{"compound": "ScSbS", "space_group": "P4/nmm, tetragonal", "method": "SevenNet-0 (machine-learned potential)", "bulk elastic modulus [GPa]": 60}
{"compound": "MoNbCu3Al3", "space_group": "P4mm, tetragonal", "method": "PET-OMAD-S (machine-learned potential)", "bulk elastic modulus [GPa]": 144}
{"compound": "YHfNi4Ga2", "space_group": "P-6m2", "method": "DFT-PBEsol", "bulk elastic modulus [GPa]": 135}
{"compound": "Sr4Ir2Pt2CN3", "space_group": "Fmmm, orthorhombic", "method": "DFT-PBEsol", "bulk elastic modulus [GPa]": 112}
{"compound": "CaSO2", "space_group": "Aea2, orthorhombic", "method": "DFT-PBEsol", "bulk elastic modulus [GPa]": 66}
{"compound": "Ba2HFCl2", "space_group": "P-4m2", "method": "optB88-vdW", "bulk elastic modulus [GPa]": 45}
{"compound": "WPdNi2", "space_group": "I-4m2, tetragonal", "method": "DFT-PBEsol", "bulk elastic modulus [GPa]": 270}
{"compound": "LiAlSn2O6", "space_group": "R3", "method": "SevenNet-0+D3(BJ) (machine-learned potential)", "bulk elastic modulus [GPa]": 138}
{"compound": "ScPd2Zn", "space_group": "P4/mmm, tetragonal", "method": "DFT-PBEsol", "bulk elastic modulus [GPa]": 141}
{"compound": "CuNb5", "space_group": "Cmmm, orthorhombic", "method": "DFT-PBEsol", "bulk elastic modulus [GPa]": 181}
{"compound": "Mo2IrSi3", "space_group": "P4/mmm, tetragonal", "method": "DFT-HSE06", "bulk elastic modulus [GPa]": 253}
{"compound": "NbMoCN", "space_group": "R3m", "method": "PET-OMat-S (machine-learned potential)", "bulk elastic modulus [GPa]": 254}
{"compound": "Al3B4N7", "space_group": "R3m, rhombohedral", "method": "DFT-PBEsol", "bulk elastic modulus [GPa]": 267}
{"compound": "ScMo5", "space_group": "C2/m, monoclinic", "method": "MACE-MPA-0 (machine-learned potential)", "bulk elastic modulus [GPa]": 254}
{"compound": "Sn2Ge2S3Se", "space_group": "Cm, monoclinic", "method": "DFT-PBEsol", "bulk elastic modulus [GPa]": 46}
{"compound": "Rb2Cs2ThO4", "space_group": "C2/m, monoclinic", "method": "SevenNet-l3i5 (machine-learned potential)", "bulk elastic modulus [GPa]": 22}